DFT results

compound; symmetry; case; functional; remark; lowest principal value of the saddle's elastic dipole less the ground state's orientation average (positive if it expands the crystal) [eV]; middle principal value of the saddle's elastic dipole less the ground state's orientation average (positive if it expands the crystal) [eV]; highest principal value of the saddle's elastic dipole less the ground state's orientation average (positive if it expands the crystal) [eV]
rock-salt TiC; #225; C-vacancy-assisted migration of C-site O, path: the lowest for long-range travel; DFT-PBEsol; "a rival form or path lies close; not checked against measurements"; -4.0; 4.4; 24.5